amorphous In-Ga-Zn-O (In:Ga:Zn = 3:2:1), In atom (bonded to 5 O; 2.67 Å from the defect) at an O vacancy (charge +2; the missing O was bonded to 4 In; nearest metals In at 2.4 Å, In at 2.4 Å, In at 2.6 Å, In at 2.7 Å and Ga at 3.3 Å)
functional: DFT (r2SCAN)
remark: such values missed their lab check, which had only other elements; a learned potential made the glass; includes a lasting rearrangement of the glass
¹¹⁵In nuclear quadrupole coupling constant (C_Q): 179 MHz
η (EFG): 0.56

bixbyite In2O3, Tc substituting for In (Tc_In), charge +3, spin 1/2, on the In site with 6 O at a mean 2.19 Å, about C2 symmetry, nucleus: O with 4 In at 2.12 to 2.24 Å, 4.2 Å from the atom with the most spin, mean of 2 alike
functional: PBEsol on HSE06 geometries
¹⁷O A_iso: -5.28 MHz
anisotropic ¹⁷O hyperfine coupling constant b (A∥ = a + 2b): -1.94 MHz
quadrupolar coupling constant χ of oxygen-17: -1.26 MHz
atomic spin population (Voronoi partitioning): 0.011 electrons

Ge–Si bond oxidation reaction between Ge(SiH3)3-SiH3 (cluster representation of SiGe) and the aqueous H2O2/HF system, 3 extra explicit H2O, preassociated etchant at 1 mol/L, multistep oxidation
functional: r2SCAN-D4/SMD//B3LYP-D4
remark: this method missed its lab check; in ωB97M-V/SMD it lies below a neighboring minimum, so is no barrier from that side
Gibbs free energy of the first transition state (Si-O bond formation and 2 H transfers) relative to the separated reactants at 25 °C: 83.2 kJ/mol

monoclinic Ga2O3, F–Fe defect pair (F_O–Fe_Ga), charge 0, spin 2, on the O site with 3 Ga at a mean 1.91 Å and the Ga site with 6 O at a mean 2.00 Å, about C1 symmetry, nucleus: O with 3 Ga at 1.86 to 2.01 Å and 1 Fe at 2.19 Å, 2.19 Å from the atom with the most spin, mean of 2 alike
functional: PBEsol on HSE06 geometries
remark: the sign means little, as η is near 1
quadrupolar coupling constant χ of oxygen-17: -2.92 MHz

4H-SiC in P63mc, As on Si's site next to Mg on Si's site, 4H polytype, charge +1, spin 1, on the hexagonal site of Si and the quasi-cubic site of Si, about Cs symmetry, nucleus: As with 4 C at 1.87 to 1.94 Å, part of the defect, 5.0 Å from the atom with the most spin
functional: hybrid DFT (HSE06)
remark: the isotropic part lacks core polarization; in a test radical the isotropic part was over 25% off the all-electron value
⁷⁵As isotropic hfcc: 0.49 MHz
⁷⁵As anisotropic hyperfine constant b (A∥ = a + 2b): 0.61 MHz

α-phase Ga2O3 (space group R-3c) with 3.12% of the Ga atoms replaced by Hf (1.3×10²¹ cm⁻³), neutral dopants in a periodic supercell, undoped r2SCAN lattice parameters, without SOC
functional: DFT (r2SCAN)
remark: the same calculation in HSE06 missed its lab check
Fermi level relative to the valence band maximum: 4.866 eV
electron Drude effective mass: 0.449 m₀
unscreened plasma frequency: 2.00 eV

the reaction Ru(acac)2(CO)2* → Ru(acac)2(CO)* + CO* on Ru(10-15), acac: acetylacetonate
functional: harmonic transition-state theory on RPBE//rev-vdW-DF2
remark: no saddle, as the path falls straight to the products
log10 kf(200 °C) in s⁻¹: 13.0
log10 kf(300 °C) in s⁻¹: 13.1
log10 kf(400 °C) in s⁻¹: 13.0
log10 of the reverse rate coefficient in s⁻¹ per surface site at 300 °C, for unit coverages of the reacting species: -3.8
base-10 logarithm of the reactive sticking coefficient at 300 °C: -5.2

WC in #187, Bi diffusion by exchange with a vacancy, replacing carbon, with a carbon-site vacancy as its partner
functional: DFT (r2SCAN)
Bader charge on Bi in the most stable configuration: -0.29 e
magnetic moment of the bismuth atom in the minimum-energy configuration: 0 μB
ground-state relaxation volume: 22.0 Å³
nearest bismuth-tungsten separation in the lowest-energy state: 2.45 angstrom
nearest bismuth-carbon separation in the lowest-energy state: 2.97 angstrom